Simulation summary

* Sr2CrN3 [P-1, no. 2]: r2SCAN shifted to the HSE06 gap computed offset of the absorption onset above the band gap 0.12 eV, direct optical absorption onset E_onset at 10 μm⁻¹ 2.36 eV, linear absorption coefficient (direct transitions, 589 nm) 1.6 per μm, maximum theoretical PV efficiency for a 0.5-micrometer-thick absorber (direct absorption only) 20.0 %
* CsRb2Au3 [P4/mmm, no. 123]: r2SCAN shifted to the HSE06 gap + SOC computed offset of the absorption onset above the band gap 0.98 eV, direct optical absorption onset E_onset at 10 μm⁻¹ 2.08 eV, linear absorption coefficient (direct transitions, 589 nm) 11 per μm, maximum theoretical PV efficiency for a 0.5-micrometer-thick absorber (direct absorption only) 7.1 %
* Rb3Pm2AcTe6 [C2/m]: r2SCAN+rVV10 shifted to the HSE06 gap (remark: 4f levels left out) computed offset of the absorption onset above the band gap 0.60 eV, direct optical absorption onset E_onset at 10 μm⁻¹ 2.88 eV, linear absorption coefficient (direct transitions, 589 nm) 0.00 per μm, maximum theoretical PV efficiency for a 0.5-micrometer-thick absorber (direct absorption only) 6.4 %
* CsNaRuCl6 [C2]: r2SCAN+rVV10 shifted to the HSE06 gap computed offset of the absorption onset above the band gap 0.04 eV, direct optical absorption onset E_onset at 10 μm⁻¹ 3.07 eV, linear absorption coefficient (direct transitions, 589 nm) 0.25 per μm, maximum theoretical PV efficiency for a 0.5-micrometer-thick absorber (direct absorption only) 9.3 %
* Cs2PbBrCl3 [I4mm, no. 107]: r2SCAN shifted to the HSE06 gap + SOC computed offset of the absorption onset above the band gap 0.00 eV, direct optical absorption onset E_onset at 10 μm⁻¹ 3.76 eV, linear absorption coefficient (direct transitions, 589 nm) 0.00 per μm, maximum theoretical PV efficiency for a 0.5-micrometer-thick absorber (direct absorption only) 15.3 %
* K2CaZnAs2 [Ibam]: r2SCAN+rVV10 shifted to the HSE06 gap computed offset of the absorption onset above the band gap 0.34 eV, direct optical absorption onset E_onset at 10 μm⁻¹ 2.49 eV, linear absorption coefficient (direct transitions, 589 nm) 3.4 per μm, maximum theoretical PV efficiency for a 0.5-micrometer-thick absorber (direct absorption only) 19.0 %
* Ba3Si2P4 [C2/c, no. 15]: r2SCAN+rVV10 shifted to the HSE06 gap computed offset of the absorption onset above the band gap 0.40 eV, direct optical absorption onset E_onset at 10 μm⁻¹ 2.18 eV, linear absorption coefficient (direct transitions, 589 nm) 8.3 per μm, maximum theoretical PV efficiency for a 0.5-micrometer-thick absorber (direct absorption only) 20.9 %
* C14H12N2O3 [Cc, no. 9]: r2SCAN+rVV10 shifted to the HSE06 gap computed offset of the absorption onset above the band gap 0.00 eV, direct optical absorption onset E_onset at 10 μm⁻¹ 2.70 eV, linear absorption coefficient (direct transitions, 589 nm) 0.00 per μm, maximum theoretical PV efficiency for a 0.5-micrometer-thick absorber (direct absorption only) 9.0 %